First-principles data

Formula	Case	Functional	Electronic energy of the quartet relative to the sextet [eV]
gaseous Fe(iPr-amd)2⁺	sextet, cation of: bis(N,N'-diisopropylacetamidinato)iron	PBE0-D3(BJ)//ωB97X-D3(BJ)	0.34